| Crystal | Case | Functional | Remark | Log10 of the uptake rate on Ru(0001) over that on SiO2 (150 °C) |
|---|---|---|---|---|
| clean ruthenium (0001) versus OH-terminated amorphous SiO<sub>2</sub> (4.1 OH/nm²) | initial uptake of tricarbonyl(trimethylenemethane)ruthenium after the inhibitor 1,2,4-triazole (100 Pa; a layer with a one-molecule gap in each cell wherever it stays), precursor partial pressure 10 Pa | transition-state theory on optB88-vdW//r2SCAN+rVV10 (no better than guessing on published processes) | r2SCAN+rVV10 missed its lab check on sticking probabilities; first steps on ideal surfaces, not a film's selectivity; one patch of a glass that a learned potential made; the reference surface relaxed to a lower form; the slab has a lower form; this approach missed its lab check on selectivity; uptake on Ru(0001) is rough | 4.6 |